Simulation summary

## Bi2CuLa [#129]
r²SCAN results
V/N: 26.9 Å³/atom